First-principles data

1. bixbyite In2O3 [Ia-3], F–F defect pair (F_i–F_i), charge -1, spin 1/2, about C1 symmetry, nucleus: In with 6 O at 2.07 to 2.21 Å, 2.13 Å from the atom with the most spin: DD-PBE0 on HSE06 geometries (remark: the isotropic part lacks core polarization) A_iso(¹¹⁵In) -93.0 MHz, b(¹¹⁵In) (A∥ = a + 2b) -2.07 MHz
2. InGaZnO4 [P2/m], W–vacancy defect pair (W_In–V_Ga), Ga and Zn ordered in rows, charge +2, spin 1, on the In site with 6 O at a mean 2.19 Å, about C1 symmetry, nucleus: In with 6 O at 2.11 to 2.29 Å, 4.99 Å from the atom with the most spin: HSE06 (remark: the isotropic part lacks core polarization) A_iso(¹¹⁵In) -5.28 MHz, b(¹¹⁵In) (A∥ = a + 2b) 0.11 MHz